Simulation summary

According to rev-vdW-DF2, an ordered monolayer of the amine C6H7N (R-NH2 → RNH2*, R = phenyl) on bare rutile TiO2(110) (3.49 molecules per nm², 2 per cell) (remark: not checked against measurements; sensitive to the slab's thickness) has a reaction energy per molecule (from the uncoated surface and the gas, negative if favourable) of -1.41 eV and a reaction energy per area (from the uncoated surface and the gas, negative if favourable) of -4.9 eV/nm².
According to BEEF-vdW on rev-vdW-DF2 geometries, an ordered monolayer of the silanetriol C18H40O3Si (O-H* + R-Si(OH)3 → O-Si(OH)2R* + H2O, R = octadecyl) on hydroxylated rutile SnO2(110), with 4.7 terminal OH and 4.7 bridging OH per nm² (coverage 3.11 molecules nm⁻², 2 per surface cell) (remark: not checked against measurements; sensitive to the slab's thickness; the silanes aren't cross-linked) has a reaction energy per molecule (from the uncoated surface and the gas, negative if favourable) of -1.21 eV.
At the rev-vdW-DF2 level, an ordered monolayer of the phosphonic acid C12H11O3P (R-PO(OH)2 → RPO3H* + ½ H2, R = biphenyl-4-yl) on clean Al(111) (coverage 4.84 molecules nm⁻², 2 per surface cell) (remark: not checked against measurements; a thicker slab binds a little more weakly) shows a reaction energy per molecule (from the uncoated surface and the gas, negative if favourable) of -2.96 eV and a reaction energy per area (from the uncoated surface and the gas, negative if favourable) of -14.3 eV/nm².
At the optB88-vdW on rev-vdW-DF2 geometries level, an ordered monolayer of the amine C8H19N (R-NH2 → RNH2*, R = octyl) on clean Ni(111) (coverage 3.85 molecules nm⁻², 1 per surface cell) (remark: not checked against measurements) shows a reaction energy per molecule (from the uncoated surface and the gas, negative if favourable) of -1.73 eV.